At the r2SCAN+rVV10 level, the band of the umbrella of CH3 bonded to C (2 modes per cell) at the reacting site after the step O-HfCl3* + iPrOH → O-HfCl2(OiPr)* + HCl (earlier: HfCl4 binds at O-H and loses Cl as HCl) on α-cristobalite SiO2(101) with 4.9 single silanols per nm² (1.6 nm² cell) (remark: such values missed their lab check in r2SCAN+rVV10; the product may have lower forms) shows a harmonic wavenumber of the lowest mode in the band of 1380 cm⁻¹ and a harmonic wavenumber of the highest mode in the band of 1396 cm⁻¹.